Computed values

| Formula | Space group | Method | Result |
|---|---|---|---|
| monoclinic Ta₄BS₅ | C2/m, #12 | r²SCAN | worst-axis ρ_0λ 196 ×10⁻¹⁶ Ω m² |
| monoclinic Zr₃Rh₄As₄ | Pm, #6 | r²SCAN | worst-axis ρ_0λ 46.0 ×10⁻¹⁶ Ω m² |
| tetragonal MgZr₄Rh | P4/mmm, #123 | r²SCAN | worst-axis ρ_0λ 44.4 ×10⁻¹⁶ Ω m² |
| orthorhombic GdRu₂B₂ | Fddd, #70 | r²SCAN | worst-axis ρ_0λ 48.3 ×10⁻¹⁶ Ω m²; transport spin polarization P_t -8 % |
| triclinic Fe₂Co₅ | P1̄, #2 | r²SCAN | worst-axis ρ_0λ 8.15 ×10⁻¹⁶ Ω m²; transport spin polarization P_t 63 % |
| BaCaAu4 | P6/mmm | r²SCAN | worst-axis ρ_0λ 41.1 ×10⁻¹⁶ Ω m² |
| Y2RhZn3 | Cm | r²SCAN | worst-axis ρ_0λ 27.8 ×10⁻¹⁶ Ω m² |
| ScNb3In2C2 | P3m1 | r²SCAN | worst-axis ρ_0λ 158 ×10⁻¹⁶ Ω m² |
| orthorhombic Y₃Ag₄Zn₂ | Amm2, #38 | r²SCAN | worst-axis ρ_0λ 21.8 ×10⁻¹⁶ Ω m² |
| CaIr4Sn6 | I-42m | r²SCAN | worst-axis ρ_0λ 83.8 ×10⁻¹⁶ Ω m² |
| Y3FeCo8 | R-3m | r²SCAN | worst-axis ρ_0λ 18.3 ×10⁻¹⁶ Ω m²; transport spin polarization P_t 55 % |
| monoclinic ScMg₂Pd₂ | C2/m, #12 | r²SCAN | worst-axis ρ_0λ 23.0 ×10⁻¹⁶ Ω m² |